r2SCAN predicts that Sr5CaO6 (space group C2/m) has a mass per unit volume of 4.79 g/cm³, a formation energy ΔEcp relative to the most competing phases of 17 meV per atom and a cohesion energy of 5.33 eV per atom.
r2SCAN gives W2RuB6 (space group Cmcm) a mass per unit volume of 10.60 g/cm³, a formation energy ΔEcp relative to the most competing phases of 9 meV per atom, a cohesion energy of 6.95 eV per atom and a total DOS at the Fermi energy of 0.21 per eV per atom.
HSE06 predicts that BaAgAlAs2 (space group Cccm) has a calculated Eg^dir of 0.98 eV, a mass per unit volume of 5.78 g/cm³ and a formation energy ΔEcp relative to the most competing phases of 0 meV per atom.
r²SCAN's bands and phonons, by Fröhlich's formula predicts that Sr2YBiO6 (space group P21/c) has a larger of the electron and hole Fröhlich coupling constants of 6.4.
phonons at Γ and the response to a field (r²SCAN+rVV10) gives pyrite-type magnesium ditelluride (temperature: 600, bands: hse06, carriers: electrons, doping: 19) a total (electronic + ionic) dielectric constant passed to AMSET of 12.5 and an effective polar optical phonon energy ħω_po of 31 meV.
G₀W₀@r²SCAN, with spin-orbit coupling where it matters, at 300 K predicts that Hf2SnO6 (space group Pbcn) (start: r²SCAN, carriers: holes) has a G0W0 hole density-of-states effective mass of 4.49 m0.
r²SCAN with the gap of HSE06, with independent particles gives lead scandium antimonate (space group R3) a film extinction coefficient at 193 nm of 1.38 and a Re(ñ) of the film at 193 nm of 2.87.
PBEsol gives Lu3HfN4 (space group Pm-3m) a mass per unit volume of 12.67 g/cm³, a formation energy ΔEcp relative to the most competing phases of 24 meV per atom and a total DOS at the Fermi energy of 0.13 per eV per atom.